Calculations on a Zr atom (in C6H18N3Zr; bonded to 3 N, and to 2 O of the surface) of the adsorbed product of the step O-Zr(NEtMe)3* + NH3 → O-Zr(NH2)(NEtMe)2* + HNEtMe (earlier: Zr(NEtMe)4 binds at O-H and loses NEtMe as HNEtMe) on (101)-oriented α-cristobalite SiO2 with a single-silanol surface concentration of 4.9 × 10¹⁴ cm⁻² (adsorbed at an areal density of 0.61/nm²) with HSE06 ΔSCF on r²SCAN+rVV10 geometries (remark: its lab check passed, but had no case like this; its calibration, in a metal, may not carry over; the product may have lower forms; less sure for a transition metal in a compound) yield an EB(Zr 3d5/2) (adsorbate-free surface E_vac = 0, calibrated to one experimental line) of 186.20 eV. Calculations on Hf_Mg in periclase (magnesium monoxide) (charge 0, spin 1, about C2h symmetry, nucleus: Mg with 6 O at 2.10 to 2.18 Å, 2.95 Å from the atom with the most spin, mean of 2 alike) with DD-PBE0 on HSE06 geometries yield a ²⁵Mg NQCC of -2.36 MHz and a net unpaired spin inside the atomic Voronoi polyhedron of 0.043 electrons. Calculations on a (001)-oriented polar orthorhombic ZrO2 film (space group Pca2_1) between two short-circuited RhAl(110) electrodes (single-domain slab with 8 cation planes, RhAl in the CsCl structure strained to fit it, atomically abrupt interfaces, polarization measured from the cubic fluorite structure) with TASK on r²SCAN+rVV10 geometries (remark: the same calculation in r2SCAN+rVV10 missed its lab check; includes any change in the interface's bonding) yield an electron barrier with polarization pointing away from the electrode minus that with it pointing toward the electrode of -0.58 eV. Calculations on a near-interface H_i at the GaN(0001)/HfO2 interface (1.2 Å into the GaN from interface 1, the Ga face, (0001), of GaN against HfO2, bonded to 1 N at charge +1, bonded to 1 Ga + 1 Hf at charge -1) with HISS (remark: one site in one model; shallow levels aren't counted; its depth differs with its charge) yield a stable charge state at the VBM of GaN of 1 e and a charge state with the lowest formation energy for EF at the CBM of GaN of -1 e. With r²SCAN on HSE06 geometries, we obtain for Ni on Ti's site in anatase TiO2 [I41/amd] (charge +1, spin 1/2, about Cs symmetry, nucleus: Ti with 6 O at 1.87 to 2.39 Å, 2.39 Å from the atom with the most spin) (remark: not checked against measurements; a lower, rearranged state exists) a ⁴⁷Ti quadrupolar coupling constant of 32.9 MHz. With PBEsol ΔSCF on r²SCAN+rVV10 geometries, we obtain for a surface Hf atom (bonded to 5 O and N, and to F of the adsorbate; 1.3 Å below the adsorbate-free surface's top heavy atom) beside reacted NF3 (split into F2N (on N) and F (on Hf)) on aminated monoclinic HfO2(001), with 3.8 bridging NH2 and 3.8 bridging OH per nm² (coverage 0.95 per nm²) (remark: its lab check passed, but had no case like this; the surface is metastable, as it has a lower form; its calibration, in a metal, may not carry over; other products may be lower; less sure for a transition metal in a compound) an EB(Hf 4f7/2) (adsorbate-free surface E_vac = 0, calibrated to one experimental line) of 20.53 eV. Calculations on the elementary step CH3OH* → CH3O* + H* on Ru(0001) precovered with 1.3 cyclopentadienyl groups per nm² (periodic surface cell of 1.59 square nanometres) with r²SCAN+rVV10//rev-vdW-DF2 (remark: the same calculation in rev-vdW-DF2 missed its lab check on clean surfaces' barriers; the clean surface's cell may differ in width) yield a ΔEa,app (covered − clean), with gas-phase reference states of -0.05 eV. With HSE06, we obtain for polar o-ZrO2 with 6.25% of the cations replaced by Ho and 1.56% of the O sites left vacant as compensation (relaxed lattice parameters and positions (zero stress), one Zr30Ho2O63 SQS, no configurational averaging) an εr^S (static, mean) of 25.1, a clamped static relative permittivity along a (long axis) of 20.9, an ε22(0), electronic plus ionic, at fixed strain of 26.3 and a static relative permittivity εr along the polar c-axis at constant strain of 27.9. With r²SCAN+rVV10, we obtain for an orthorhombic (Pca2_1) Hf0.5Zr0.5O2(001) ferroelectric capacitor with Ti-terminated TiN(111) electrodes at zero bias (8 cation planes thick, ordered alloy, rock-salt TiN strained to fit the film, abrupt single-domain model, polarization counted from cubic fluorite, polarized from bottom to top, with one added H atom in the bottom electrode, one per 79 Å², neutral cell, planes counted from the interface that the polarization points away from) (remark: not checked against measurements; the film became distorted at an interface) a mean net Bader charge on the cations of cation layer 7 of 2.54 e and a mean net Bader charge on the cations of cation layer 8 of 1.96 e. Calculations on vacancy-assisted calcium migration in trigonal Ni2Al3 [P-3m1] (occupying the Al lattice site, associated with a missing Al atom) with RPBE on r²SCAN geometries (remark: the same calculation in r2SCAN missed its lab check) yield an activation energy of diffusion at a fixed vacancy concentration of 0.51 eV. With HSE06 ΔSCF, we obtain for an O atom (bonded to 1 H at 0.97 Å and 2 Si at 1.77 to 1.80 Å; bonded to the added H; 0.9 Å into the amorphous SiO2 from the interface at the Si face (0001) of 4H-SiC) at interstitial H (charge +1; 1.4 Å into the amorphous SiO2 from the interface at the Si face (0001) of 4H-SiC) in a stack of nitrided SiO2 on the polar faces of 4H-SiC (remark: atoms' shifts narrowly missed their lab check; one small model of the interface) an EB(O 1s, with defect) − EB(O 1s, same atom without defect) of 3.70 eV. With HSE06, we obtain for near-interfacial V_O (H added) in SiO2/Si(001) (5.3 Å from interface 1 on the amorphous SiO2 side) (remark: one site in one model; not checked against measurements) a hydrogen binding energy (positive when bound, relative to the free atom) for a charge-conserving reaction at q = +1 of 5.03 eV, a hydrogen binding energy (positive when bound, relative to the free atom) for a charge-conserving reaction at q = 0 of 0.84 eV, a binding energy referenced to a single H atom in vacuum (p-type limit with EF at the Si VBM, positive for exothermic binding) of 1.83 eV, a hydrogen binding energy referenced to the free atom for a Fermi level in the middle of the silicon band gap (positive when bound) of 1.27 eV and a H detachment energy to a free atom (electron chemical potential at the Si conduction band bottom, positive if bound) of 0.84 eV. Calculations on the B_Be-B_Be associate in bromellite (beryllium monoxide) (in the q = -2 charge state) with r2SCAN (remark: such values missed their lab check, which had only other elements) yield a defect-induced change in the 1s binding energy of one beryllium atom 3.4 Å from the center of the defect (initial-state model, relative to the perfect crystal) of -1.61 eV, a defect-induced change in the 1s binding energy of one beryllium atom 3.5 Å from the center of the defect (initial-state model, relative to the perfect crystal) of -0.40 eV and a defect-induced change in the 1s binding energy of one beryllium atom 3.6 Å from the center of the defect (initial-state model, relative to the perfect crystal) of -0.87 eV. Calculations on the reaction CCHCHC* → CHCHC* + C* on Si-terminated hexagonal MoSi2(10-11) with rev-vdW-DF2 (remark: not checked against measurements) yield a reaction energy with each species adsorbed separately of -0.16 eV. With rev-vdW-DF2, we obtain for the reaction SiH2Cl2* → SiHCl2* + H* on Si-terminated MnP-type RhSi(011) (axes b < a < c) precovered with 8.8 Cl per nm² (1.58 nm² cell) (remark: this method missed its lab check on clean surfaces' barriers) a forward activation barrier from the adsorbed reactant of 0.80 eV and an energy of the activated complex relative to the reactant in the gas phase of 0.48 eV. With r²SCAN+rVV10, we obtain for Ca/Hf co-substituted AlN in the layered hexagonal phase, kept flat, with cation-site fractions of 16.7% and 16.7%, respectively (in-plane lattice fixed to that of wurtzite (0001) at +1% biaxial strain, one Al32Ca8Hf8N48 special quasirandom structure) an effective number of nearest neighbors of Al of 3.5, a mean Al bond length of 1.878 angstrom, an effective number of nearest neighbors of Ca of 4.6, a mean Ca bond length of 2.219 angstrom, an effective number of nearest neighbors of Hf of 4.3 and a mean Hf bond length of 2.056 angstrom.